First-principles data

HSE run on vacancy-ordered double perovskite Rb2TiBr6, (110) face, terminated by 2 Br over Rb2TiBr2, from the bulk band edges finished: electron affinity (EA) = 4.6 eV
r²SCAN run on HfTi2Pd4Sb4 [I-42m], (001) face, terminated by half a layer of Pd over Sb, from the bulk band edges finished: electron affinity (EA) = 3.7 eV
r²SCAN run on BaCuSi2O6 [I4/mmm], (001) face, terminated by half a layer of Ba over CuO4, from the bulk band edges finished: electron affinity (EA) = 1.6 eV
HSE run on La5O2NS4 [C2/m], (010) surface, ending in La5O2NS4 over La5O2NS4, from the bulk band edges finished: electron affinity (EA) = 2.1 eV
r²SCAN run on orthorhombic perovskite SrZrO3 [Pnma], (010) face, terminated by SrO over O, from the bulk band edges finished: electron affinity (EA) = 0.1 eV
r²SCAN run on Zr3SnO8 [I-42m], (112) face, terminated by O over O and 2 O, from the bulk band edges finished: electron affinity (EA) = 3.1 eV
r²SCAN run on Cs3B6H12Se4Br [P6_3mc], (11-20) face, terminated by Cs over 2 H and B2H2Se, from the bulk band edges finished: electron affinity (EA) = 0.0 eV
r2SCAN+rVV10 run on KCdCl3 [Pnma], (001) face, terminated by Cl over Cd, from the bulk band edges finished: electron affinity (EA) = 3.9 eV
r²SCAN run on GeF3 [Fm-3m], (100) face, terminated by F over Ge2F4, from the bulk band edges finished: electron affinity (EA) = 4.3 eV
HSE run on Sr3Sn2O7 [I4/mmm], (001) surface, ending in O over Sr, from the bulk band edges finished: electron affinity (EA) = 1.5 eV
HSE run on SrRu2O6 [P6_3/mcm], (10-12) face, terminated by 2 O over Ru, from the bulk band edges finished: electron affinity (EA) = 4.8 eV
r²SCAN run on Cu3VSeS3 [R3m], (02-21) surface, ending in 3 Cu over S, from the bulk band edges finished: electron affinity (EA) = 4.8 eV
HSE run on K3Na(SO4)2 [P-3m1], (0001) surface, ending in half a plane of Na over K, from the bulk band edges finished: electron affinity (EA) = -1.9 eV
r²SCAN run on Y2P4O13 [C222_1], (100) face, terminated by half a layer of O over 2 O, from the bulk band edges finished: electron affinity (EA) = 2.4 eV
r²SCAN run on HfZr3O8 [P-1], (112) face, terminated by 2 O over 2 O and 2 O, from the bulk band edges finished: electron affinity (EA) = 2.9 eV
r²SCAN run on Ba2GdNbO6 [I4/m], (001) face, terminated by GdNbO4 over O, from the bulk band edges finished: electron affinity (EA) = 1.9 eV